DFT results

## a-InGaZnO4 obtained at a quenching rate of 3 K ps⁻¹, O atom (bonded to 2 In and 2 Zn; 3.64 Å from the defect) at interstitial H (charge -1; as a hydroxyl; nearest metals Zn at 2.3 Å, Zn at 2.5 Å, In at 2.6 Å, In at 2.6 Å and Ga at 3.0 Å)
HSE06 on r2SCAN geometries results
remark: such values missed their lab check; a learned potential made the glass; it may ionize in a larger cell; metals trap two of the electrons, and in HSE06 such forms are almost never as stable as charge +1
NQCC C_Q for ¹⁷O: 1.90 MHz